At the MACE-MPA-0+D3(BJ) (machine-learned potential) level, ordered In₀.₈Al₀.₂As (I4̄m2) shows a ΔE_f of -0.22 eV per atom. At the PET-OMAD-S (machine-learned potential) level, Pb2 Se3 Te1 Zn2 (Pm) shows a minimum optical phonon frequency ω_min at the Γ point (imaginary modes negative) of 30.37 1/cm. According to vdW-DF-cx, C1 Ge1 Si2 (P4̄m2) (under an applied pressure of 10 GPa) has an average DOS within approximately ±0.2 eV of the Fermi level of 0.189 states/eV per atom and an average Fermi velocity of 5.093 10⁵ m/s. According to PBEsol+DMFT, S2 V3 (I4/mmm) (under an applied pressure of 6 GPa) has a maximum PM-phase persistent d-shell moment of 0.160 Bohr magnetons, a max. d-shell μ_inst of 1.828 Bohr magnetons and a quasiparticle mass enhancement of 1.252. At the r2SCAN+rVV10 level, Cr5 W3 (P4/mmm) (remark: doubtful: it includes the strain energy of another functional's geometry) shows a ΔE_f of 0.22 eV per atom. According to HSE06, Ca2 Si1 Te4 (I4̄2m) has a calculated energy band gap of 2.18 eV. According to r²SCAN, Ga1 In3 Pd6 Tl2 (Cmmm) has an average DOS within approximately ±0.4 eV of the Fermi level of 0.329 states/eV per atom. According to LAK, K2SCl4 (I4/mmm) has a ΔE_f of -1.37 eV per atom. According to HSE06, Cl3 Li2 Tl1 (Immm) has a calculated energy band gap of 4.72 eV. At the r²SCAN level, Ge3 Si11 (R3m) (+0.8% [11̄00] uniaxial strain) shows a minimum optical phonon frequency ω_min at the Γ point (imaginary modes negative) of 55.82 1/cm. According to WC, Ba2 H6 Os1 (Fm3̄m) (remark: without LO-TO splitting) has a highest-frequency Γ mode without LO–TO splitting of 1853 1/cm. According to optB86b-vdW, Pd10MgZn (C2/m) has an average DOS within approximately ±0.4 eV of the Fermi level of 1.127 states/eV per atom. According to SevenNet-l3i5 (machine-learned potential), Cu3 Sn4 (C2/m) has a cell volume per atom of 20.9 A^3/atom. According to HISS, Ag1 Au1 In3 Sn1 (Pmm2) has a minimum optical phonon frequency ω_min at the Γ point (imaginary modes negative) of 48.92 1/cm. According to MACE-MPA-0 (machine-learned potential), Al1 Co2 Pt2 (C2/m) has a minimum optical phonon frequency ω_min at the Γ point (imaginary modes negative) of 105.3 1/cm. At the EAM (force field) level, Au1 Pd2 Pt1 (P4/mmm) shows a bulk elastic modulus of 214 GPa.